formula, system, method, remark, result
a-InGaZnO4, "reaction Zn-O + H2S → Zn-SH + H-O of one molecule with one Zn-O bond, at one 1.92 Å bond picked as typical, with the attacked Zn bonded to 4 O, and the leaving O to 1 Ga, 1 Zn and 1 In at angles of 110° and 113° to the bond, with the molecule beside it, before it reacts", r2SCAN+rVV10, a learned potential made the glass; other bonds change too, QTAIM charge of the attacked Zn center 1.19 e; partial charge (Bader) on the leaving O -1.28 e; Bader charge of the sulfur from the molecule 0.13 e; Bader charge on the transferred H atom 0.09 e
a-ZnSnO3, "reaction Zn-O + HF → Zn-F + H-O of one molecule with one Zn-O bond, pristine state, typical 1.99 Å bond, attacked Zn [4 O], leaving O [4 Zn, 90°, 109° and 113° to the bond]", r2SCAN+rVV10, a learned potential made the glass, QTAIM charge of the attacked Zn center 1.31 e; partial charge (Bader) on the leaving O -1.25 e